Computed values

1. CoNSe (C2/m, no. 12): r²SCAN+rVV10 principal EFG component Vzz at the Co site -6.75 ×10²¹ V/m², Co-site field-gradient asymmetry parameter 0.35, magnitude of e²qQ/h at the Co site 68.6 MHz, max. NQR freq. (Co) 14.5 MHz, principal EFG component Vzz at the N site -11.4 ×10²¹ V/m², N-site field-gradient asymmetry parameter 0.00
2. Y3NiAu (C2/m, no. 12): r²SCAN principal EFG component Vzz at the Ni site 5.32 ×10²¹ V/m², Ni-site field-gradient asymmetry parameter 0.39, magnitude of e²qQ/h at the Ni site 20.8 MHz, max. NQR freq. (Ni) 10.7 MHz
3. K3Ac(PO4)2 (P21/m): r²SCAN principal EFG component Vzz at the Ac site -24.8 ×10²¹ V/m², Ac-site field-gradient asymmetry parameter 0.90
4. K2PbTe3O12 (R-3m, no. 166): r²SCAN principal EFG component Vzz at the Te site -18.3 ×10²¹ V/m², Te-site field-gradient asymmetry parameter 0.28
5. Y4NiB14 (P4/mnc, no. 128): r²SCAN principal EFG component Vzz at the Y site -5.29 ×10²¹ V/m², Y-site field-gradient asymmetry parameter 0.29, principal EFG component Vzz at the Ni site 4.98 ×10²¹ V/m², Ni-site field-gradient asymmetry parameter 0.00, magnitude of e²qQ/h at the Ni site 19.5 MHz, max. NQR freq. (Ni) 9.75 MHz
6. PbZrF6 (Cmme): r²SCAN principal EFG component Vzz at the Pb site 8.39 ×10²¹ V/m², Pb-site field-gradient asymmetry parameter 0.07, principal EFG component Vzz at the Zr site 6.56 ×10²¹ V/m², Zr-site field-gradient asymmetry parameter 0.48, magnitude of e²qQ/h at the Zr site 27.9 MHz, max. NQR freq. (Zr) 8.04 MHz
7. SrPd3Al2 (P6/mmm): r²SCAN principal EFG component Vzz at the Sr site 4.09 ×10²¹ V/m², Sr-site field-gradient asymmetry parameter 0.00, magnitude of e²qQ/h at the Sr site 30.1 MHz, max. NQR freq. (Sr) 5.02 MHz, principal EFG component Vzz at the Pd site -6.43 ×10²¹ V/m², Pd-site field-gradient asymmetry parameter 0.22
8. SrCo3(P2O7)2 (P21/c, no. 14): r²SCAN+U principal EFG component Vzz at the Sr site -4.03 ×10²¹ V/m², Sr-site field-gradient asymmetry parameter 0.70, magnitude of e²qQ/h at the Sr site 29.7 MHz, max. NQR freq. (Sr) 4.75 MHz
9. quartz-type BPO4 (P3121): r²SCAN principal EFG component Vzz at the B site 0.139 ×10²¹ V/m², B-site field-gradient asymmetry parameter 0.60, magnitude of e²qQ/h at the B site 0.136 MHz, max. NQR freq. (B) 0.072 MHz, principal EFG component Vzz at the P site 1.49 ×10²¹ V/m², P-site field-gradient asymmetry parameter 0.53
10. Ti4C2AsSe (P-6m2): r²SCAN principal EFG component Vzz at the Se site 5.49 ×10²¹ V/m², Se-site field-gradient asymmetry parameter 0.00
11. Pb2TiVO6 (I4mm): r²SCAN+U principal EFG component Vzz at the Pb site -16.1 ×10²¹ V/m², Pb-site field-gradient asymmetry parameter 0.36, principal EFG component Vzz at the Ti site 1.58 ×10²¹ V/m², Ti-site field-gradient asymmetry parameter 0.00, magnitude of e²qQ/h at the Ti site 9.43 MHz, max. NQR freq. (Ti) 2.02 MHz
12. Fr2NpF6 (P-3m1, no. 164): r²SCAN+U principal EFG component Vzz at the Fr site -7.47 ×10²¹ V/m², Fr-site field-gradient asymmetry parameter 0.00, principal EFG component Vzz at the F site 2.85 ×10²¹ V/m², F-site field-gradient asymmetry parameter 0.23
13. Cs3CrBr6 (P21/c, no. 14): r²SCAN+U+rVV10 principal EFG component Vzz at the Cr site 0.30 ×10²¹ V/m², Cr-site field-gradient asymmetry parameter 0.58, magnitude of e²qQ/h at the Cr site 1.08 MHz, max. NQR freq. (Cr) 0.569 MHz
14. MnAgZn2 (P4/mmm): r²SCAN principal EFG component Vzz at the Mn site -0.06 ×10²¹ V/m², Mn-site field-gradient asymmetry parameter 0.00, magnitude of e²qQ/h at the Mn site 0.492 MHz, max. NQR freq. (Mn) 0.148 MHz, principal EFG component Vzz at the Ag site 2.79 ×10²¹ V/m², Ag-site field-gradient asymmetry parameter 0.00
15. BaMn2V2O8 (I41/acd): r²SCAN+U principal EFG component Vzz at the Ba site -1.07 ×10²¹ V/m², Ba-site field-gradient asymmetry parameter 0.00, magnitude of e²qQ/h at the Ba site 6.10 MHz, max. NQR freq. (Ba) 3.05 MHz, principal EFG component Vzz at the Mn site 1.47 ×10²¹ V/m², Mn-site field-gradient asymmetry parameter 0.76
16. Pd5CuAl4 (P4/mmm, no. 123): r²SCAN principal EFG component Vzz at the Cu site 0.53 ×10²¹ V/m², Cu-site field-gradient asymmetry parameter 0.00, magnitude of e²qQ/h at the Cu site 2.84 MHz, max. NQR freq. (Cu) 1.42 MHz
17. Y4Fe4In (C2/m, no. 12): r²SCAN principal EFG component Vzz at the In site 12.9 ×10²¹ V/m², In-site field-gradient asymmetry parameter 0.11, magnitude of e²qQ/h at the In site 241 MHz, max. NQR freq. (In) 40.1 MHz
18. lead(II) iodate (P21/c, no. 14): r²SCAN principal EFG component Vzz at the Pb site 8.99 ×10²¹ V/m², Pb-site field-gradient asymmetry parameter 0.37
19. Bi(SO4)(OH) (P21/c, no. 14): r²SCAN principal EFG component Vzz at the Bi site -39.7 ×10²¹ V/m², Bi-site field-gradient asymmetry parameter 0.29, magnitude of e²qQ/h at the Bi site 405 MHz, max. NQR freq. (Bi) 67.1 MHz, principal EFG component Vzz at the H site 3.81 ×10²¹ V/m², H-site field-gradient asymmetry parameter 0.04
20. Ca2Au4InAl3 (P-4m2): r²SCAN principal EFG component Vzz at the Ca site 1.04 ×10²¹ V/m², Ca-site field-gradient asymmetry parameter 0.14, magnitude of e²qQ/h at the Ca site 1.03 MHz, max. NQR freq. (Ca) 0.220 MHz, principal EFG component Vzz at the In site -2.67 ×10²¹ V/m², In-site field-gradient asymmetry parameter 0.00
21. La2RuZn (P21/m, no. 11): r²SCAN principal EFG component Vzz at the Ru site -6.72 ×10²¹ V/m², Ru-site field-gradient asymmetry parameter 0.34, magnitude of e²qQ/h at the Ru site 74.8 MHz, max. NQR freq. (Ru) 21.9 MHz, principal EFG component Vzz at the Zn site 3.94 ×10²¹ V/m², Zn-site field-gradient asymmetry parameter 0.27
22. Hf3V2Ga6 (Pmmn, no. 59): r²SCAN principal EFG component Vzz at the V site 4.59 ×10²¹ V/m², V-site field-gradient asymmetry parameter 0.67, magnitude of e²qQ/h at the V site 5.77 MHz, max. NQR freq. (V) 1.18 MHz
23. LaFe2Br8 (Cm, no. 8): r²SCAN+U+rVV10 principal EFG component Vzz at the La site -4.96 ×10²¹ V/m², La-site field-gradient asymmetry parameter 0.64, magnitude of e²qQ/h at the La site 24.7 MHz, max. NQR freq. (La) 5.06 MHz
24. NdNi2Sb2 (I4/mmm, no. 139): r²SCAN principal EFG component Vzz at the Ni site 0.43 ×10²¹ V/m², Ni-site field-gradient asymmetry parameter 0.00, magnitude of e²qQ/h at the Ni site 1.66 MHz, max. NQR freq. (Ni) 0.832 MHz, principal EFG component Vzz at the Sb site 20.7 ×10²¹ V/m², Sb-site field-gradient asymmetry parameter 0.00
25. Cu2Mn3O8 (C2, no. 5): r²SCAN+U principal EFG component Vzz at the Cu site -16.6 ×10²¹ V/m², Cu-site field-gradient asymmetry parameter 0.33, magnitude of e²qQ/h at the Cu site 88.3 MHz, max. NQR freq. (Cu) 44.9 MHz
26. Na2CaNpO4 (P2/m, no. 10): r²SCAN+U principal EFG component Vzz at the Ca site 2.52 ×10²¹ V/m², Ca-site field-gradient asymmetry parameter 0.19, magnitude of e²qQ/h at the Ca site 2.49 MHz, max. NQR freq. (Ca) 0.532 MHz
27. CaCeN2 (I41/amd, no. 141): r²SCAN principal EFG component Vzz at the N site 0.67 ×10²¹ V/m², N-site field-gradient asymmetry parameter 0.18, magnitude of e²qQ/h at the N site 0.333 MHz, max. NQR freq. (N) 0.264 MHz
28. CaMgAg2 (R-3m): r²SCAN principal EFG component Vzz at the Ca site -1.42 ×10²¹ V/m², Ca-site field-gradient asymmetry parameter 0.00, magnitude of e²qQ/h at the Ca site 1.40 MHz, max. NQR freq. (Ca) 0.300 MHz, principal EFG component Vzz at the Mg site 1.75 ×10²¹ V/m², Mg-site field-gradient asymmetry parameter 0.00
29. BaNi3V2O8(OH)2 (R-3m, no. 166): r²SCAN+U principal EFG component Vzz at the Ba site -17.6 ×10²¹ V/m², Ba-site field-gradient asymmetry parameter 0.00, magnitude of e²qQ/h at the Ba site 100 MHz, max. NQR freq. (Ba) 50.2 MHz, principal EFG component Vzz at the Ni site -9.24 ×10²¹ V/m², Ni-site field-gradient asymmetry parameter 0.09
30. MnPt9In2 (P4/mmm, no. 123): r²SCAN principal EFG component Vzz at the Mn site -0.39 ×10²¹ V/m², Mn-site field-gradient asymmetry parameter 0.00, magnitude of e²qQ/h at the Mn site 3.07 MHz, max. NQR freq. (Mn) 0.922 MHz, principal EFG component Vzz at the In site 0.59 ×10²¹ V/m², In-site field-gradient asymmetry parameter 0.00
31. La2NiSn3 (Cm, no. 8): r²SCAN principal EFG component Vzz at the Ni site 1.73 ×10²¹ V/m², Ni-site field-gradient asymmetry parameter 0.05, magnitude of e²qQ/h at the Ni site 6.76 MHz, max. NQR freq. (Ni) 3.38 MHz
32. W5RhIr4 (P4/mmm, no. 123): r²SCAN principal EFG component Vzz at the Rh site -1.87 ×10²¹ V/m², Rh-site field-gradient asymmetry parameter 0.00